r²SCAN+rVV10 predicts that GaAs(110) (initially clean) + 0.7 HBr(ads) per nm² (periodic surface cell, 1.35 nm² in area) (remark: from a provisional projection) has a mean ICOHP of the intact back bonds to Ga before the modification (surface As bonded to 1 H of the added atoms) of -5.25 eV and a mean ICOHP of the intact back bonds to Ga after the modification (surface As bonded to 1 H of the added atoms) of -4.80 eV.
HSE06 hybrid DFT predicts that extra O atom at an interstitial site near the amorphous HfO2/amorphous Al2O3 interface (depth 0.1 Å in a-Al2O3 from interface 2, q = 0: 1 Al, 2 Hf and 1 O neighbours, q = -2: 1 Al and 2 Hf neighbours) (remark: one site in one model; a metastable level; not converged with the cell's size; this method missed its lab check; includes rebonding) has a mass-weighted displacement ΔQ between the charge states (0/-1) of 5.3 amu^½ Å.
B2GP-PLYP-D3(BJ)//ωB97X-D3(BJ) predicts that the gas-phase ion-pair formation e⁻ + CrO2H(NMe2) → CrO2H⁻ + NMe2⁺ (rearranged) + e⁻ (remark: not checked against measurements; the double hybrid and the other functionals disagree) has a thermochemical threshold energy at 0 K of 7.55 eV.
HSE06 hybrid DFT gives O-site C with added H close to the a-Al2O3/a-InGaZnO4 interface (2.8 Å into the a-InGaZnO4 from interface 1) (remark: one site in one model; includes a wider rearrangement of the stack; an unsure charge correction; the passivant doesn't stay bonded at the defect; its depth differs with its charge; not checked against measurements) a binding energy (positive if bound) relative to interstitial H 4.7 Å into the amorphous InGaZnO4 (Fermi level at the VBM of amorphous InGaZnO4) of -0.56 eV, a binding energy (positive if bound) relative to interstitial H 4.7 Å into the amorphous InGaZnO4 (Fermi level at mid-gap of amorphous InGaZnO4) of -0.56 eV and a binding energy (positive if bound) relative to interstitial H 4.7 Å into the amorphous InGaZnO4 (Fermi level at the CBM of amorphous InGaZnO4) of -0.56 eV.
PBEsol with a finer k-mesh on r²SCAN+rVV10 geometries predicts that a ferroelectric Pca2_1 HfO2(001) film sandwiched between Ti-terminated TiN(111) electrodes under short-circuit conditions (8 cation planes thick, rock-salt TiN strained to fit the film, abrupt single-domain model, polarization counted from cubic fluorite, with 1 O added for each outermost cation at its top interface, at the top electrode) (remark: the same calculation in r2SCAN+rVV10 missed its lab check; includes any change in the interface's bonding) has a change in the electron barrier on polarization switching (pointing away from the electrode minus toward it) of 0.62 eV.
PBEsol + Kubo-Greenwood gives Ru35Ta65 with an amorphous structure (melt-quenched, static structure) (remark: the same calculation in r2SCAN missed its lab check on glasses; a learned potential made the glass) a residual resistivity of 130 μΩ cm.
PBE0-D4//rev-vdW-DF2 gives solid C12H36ClN2SbSi4 (SMILES C[Si](C)(C)[N]([Sb]([Cl])[N]([Si](C)(C)C)[Si](C)(C)C)[Si](C)(C)C) (molecular solid, P21/c, 4 f.u. per primitive cell) (remark: the same calculation in rev-vdW-DF2 missed its lab check on differences between like compounds) a static sublimation energy (no vibrations) of 109.3 kJ/mol, a sublimation enthalpy at 298 K (estimated as the static energy minus 2RT) of 104.4 kJ/mol and a D4 dispersion part of the static sublimation energy of 132.3 kJ/mol.
r²SCAN+rVV10 on rescaled rev-vdW-DF2 geometries gives Sc-terminated ScSi(010) with subsurface interstitial F (axes c < a < b, the most weakly bound atom of an adsorbed layer of 5.2 F atoms/nm² (3 per cell), with the others left on the surface, most stable site 2.15 to 4.3 Å deep) (remark: the same calculation in rev-vdW-DF2 missed its lab check on pure metals) an energy relative to F on the surface of 1.11 eV.
RPBE ΔSCF on r²SCAN+rVV10 geometries gives a C atom (bonded to 3 H and N; one of 4 alike) of intact adsorbed Hf(NEtMe)4 on clean (111) surface of aluminum (areal coverage of 0.69 per square nanometer) (remark: not checked against measurements) a core-level C 1s binding-energy shift (relative to C bonded to 3 H and N in gaseous Hf(NEtMe)4, a mean over 4 such atoms, after adding the adsorbate-free surface's work function) of -0.98 eV.
HSE06 on r²SCAN geometries gives a Ga atom (bonded to 4 O; to 5 O without the defect; 2.13 Å from the defect) at an O vacancy (charge 0; the missing O was bonded to 3 Ga; nearest metals Ga at 1.5 Å, Ga at 2.0 Å, Ga at 2.1 Å, In at 3.5 Å and Ga at 3.7 Å) in amorphous ternary oxide containing indium and gallium in a mole ratio of 1 to 5 (remark: such values missed their lab check; a learned potential made the glass; the sign means little, as η is near 1) a quadrupole coupling C_Q of ⁷¹Ga of -20.8 MHz.
DD-PBE0 on HSE06 geometries predicts that Mg-site Rh (RhMg) in magnesium oxide (Fm-3m) (charge 0, spin 1/2, about D4h symmetry, nucleus: Rh with 6 O at 2.12 to 2.28 Å, part of the defect and with the most spin) (remark: transition-metal guests' couplings missed their lab check; the orbital term is left out, and may be large) has an isotropic ¹⁰³Rh hyperfine coupling a of 56.1 MHz and an axial ¹⁰³Rh hyperfine coupling b (A∥ = a + 2b) of -26.4 MHz.
r²SCAN ΔSCF on r²SCAN+rVV10 geometries predicts that a C atom (in C4H13HfO4; bonded to 3 H and O; C-O 1.44 Å) of reacted Hf(OMe)4 (turned into C4H13HfO4 (with H from the slab, on O)) on amorphous SiO2 surface with OSiMe3 and OH densities of 2.1 and 2.1 nm⁻², respectively (areal coverage of 0.69 per square nanometer) (remark: its lab check passed, but had no case like this; one small patch, and a learned potential made the glass; the surface is metastable, as it has a lower form; other products may be lower) has a core-level C 1s binding energy (from the vacuum level of the adsorbate-free surface, calibrated to one measured line) of 291.55 eV.
r²SCAN on HSE06 geometries predicts that a H–La defect pair (H_i–La_Zr) in HZO (Pc) (polar orthorhombic phase, Hf and Zr in alternate (001) planes, charge +1, spin 1/2, about C1 symmetry, nucleus: Hf with 7 O at 2.02 to 2.34 Å, 2.08 Å from the atom with the most spin) (remark: a lower, rearranged state exists; the isotropic part lacks core polarization) has an isotropic ¹⁷⁷Hf hyperfine coupling a of -20.8 MHz and an axial ¹⁷⁷Hf hyperfine coupling b (A∥ = a + 2b) of -0.86 MHz.
r2SCAN meta-GGA gives an O atom (bonded to 2 In and 2 Zn; 3.30 Å from the defect) at an O vacancy (charge 0; the missing O was bonded to 2 In and 2 Zn; nearest metals In at 1.6 Å, In at 1.9 Å, Zn at 2.3 Å, Zn at 2.7 Å and Zn at 2.9 Å) in amorphous phase of In-Ga-Zn-O with 5:1:6 cation stoichiometry (remark: such values missed their lab check; a learned potential made the glass) a quadrupole coupling C_Q of ¹⁷O of 2.77 MHz and a field-gradient asymmetry η of 0.88.
harmonic transition-state theory on optB88-vdW//rev-vdW-DF2 gives the reaction Pt(CH3)3(Cp)* + O* → Pt(CH3)3* + cyclo[CH(O)CHCHCHCH]* on Pt(111) (remark: the same calculation in rev-vdW-DF2 missed its lab check on barriers; only an estimate, as no saddle converged) a log10 of the forward rate constant in s⁻¹ (200 °C, per site at unit coverages) of 8.3, a log10 of the forward rate constant in s⁻¹ (300 °C, per site at unit coverages) of 9.3, a log10 of the forward rate constant in s⁻¹ (400 °C, per site at unit coverages) of 10.0 and a log10 of the backward rate constant in s⁻¹ (300 °C, per site at unit coverages) of -8.9.
r²SCAN+rVV10 gives the reaction OH(surface) + 1/2 Cl2(g) → Cl(surface) + 1/2 O2(g) + 1/2 H2(g) on SrO-terminated tetragonal SrTiO3(001), hydroxylated and reconstructed, with bridging OH (two Sr each) and lattice OH, and Cl in place of 5.0 OH per nm² (periodic surface cell, 1.21 nm² in area) (remark: not checked against measurements; a rebuilt layer, which a real surface needn't reach) a mean reaction energy (from zero up to this coverage) of 0.74 eV.
r²SCAN molecular dynamics predicts that one impact of a neutral 25 eV He atom on bare W(100) slab (incident at 90° to the surface plane, undeflected path 0.93 and 1.44 Å from W atoms at the top and 1.5 Å below it, respectively, target temperature 0 K, depth increasing inward from the highest host atom) (remark: one trajectory, not a mean) has a kinetic energy of the slab (at 12.5 fs) of 0.43 eV, a kinetic energy of the slab (at 14.6 fs) of 0.48 eV, a kinetic energy of the slab (at 22 fs) of 1.02 eV, a kinetic energy of the slab (at 55.8 fs) of 3.46 eV, a kinetic energy of the slab (at 112.9 fs) of 5.56 eV and a kinetic energy of the slab (at 186.1 fs) of 6.31 eV.
r²SCAN+rVV10 predicts that the band of the Si-O stretch of O bonded to three Ru and Si (mixed with the symmetric Ru-O stretch of O bonded to three Ru and Si; one mode per cell) at the reacting site after the step SiMe3(NMe2) → SiMe3* + NMe2* on p(2×2)-O on Ru(0001) at a quarter monolayer in hcp hollows (computational cell 1.0 nm² in area) (remark: not checked against measurements; the product may have lower forms) has an infrared intensity (per cell, field normal to the surface) of 39 km/mol.
rev-vdW-DF2 gives atomic Cl adsorbed on Si-terminated CoSi2(111) precovered with 9.9 Cl per nm² (1.12 nm² cell) (remark: the surface itself rearranges; the layer rearranges into a lower form than its reference; the layer has a lower arrangement that the search missed; may include a further rebuilding of the surface) a net Bader charge on the adsorbate of -0.70 e, a work function change on adsorption of 0.10 eV and a highest harmonic wavenumber of the adsorbate of 318 cm-1.
r²SCAN+rVV10 gives an unsupported (110) slab of rutile GeO2 (space group P42/mnm) containing 4 cation layers (oxygen added in peroxide form, 1 O per side in a 36 Å² (2×1) cell) (remark: not checked against measurements; the k-mesh can miss a band edge) an electron affinity (from the bulk band edge, mean of both faces) of 6.21 eV.
rev-vdW-DF2//r²SCAN+rVV10 gives the removal of one surface atom as Nb(g) on initially clean Nb(110) after adsorption of 3.3 O atoms per nm² (periodic surface cell, 0.92 nm² in area) (remark: not checked against measurements; an upper bound) a removal energy (at the easiest site found, with any ligands taken from the surface) of 8.64 eV.
DFT-LDA predicts that polar orthorhombic (Pca21) HfO2 with Mg on 3.12% of the cation sites and Mo on 3.12% of the cation sites (stress-free, one quasi-random Hf30MgMoO64 cell) (remark: not checked against measurements) has a lattice constant a of 5.176 Å, a lattice constant b of 4.969 Å and a lattice constant c of 4.993 Å.
DD-PBE0 on HSE06 geometries predicts that Ti in an interstitial position (Ti_i) in α-germanium (at the measured lattice, charge +2, spin 1, about C3v symmetry, nucleus: Ge with 4 Ge at 2.44 to 2.52 Å and 1 Ti at 2.92 Å, 2.92 Å from the atom with the most spin, mean of 3 alike) has a net spin on the atom (in its Voronoi cell) of 0.078 electrons.
r2SCAN meta-GGA predicts that cleavage fracture on a (001) plane decorated with Ge_Si substitutional defects in molybdenum disilicide (I4/mmm) (C11b structure, Ge sheet of 2.44 nm⁻² or 1 per 4 primitive surface cells, uncharged cell, fracture plane between atomic layers spaced 1.33 Å, Si outermost on each face) has a rigid separation energy (at a rigid opening of 2.2 Å) of 4.404 J/m² and a rigid separation energy (rigidly separated, far apart) of 4.737 J/m².